Calculated properties

Compound & Symmetry & Functional & Result \\
\hline
Li7P & Fm-3m & DFT (PBEsol) & density of states within about 0.2 eV of the Fermi level 0.387 states/eV per atom; shear modulus (Hill average) 7.83 GPa; Young's modulus (Hill average) 20.99 GPa; elastic constant C11 22.82 GPa; elastic constant C12 21.61 GPa; elastic constant C44 23.25 GPa \\
C54 TiSi$_{2}$ & #70 & mBEEF & density of states within about 0.2 eV of the Fermi level 0.348 states/eV per atom \\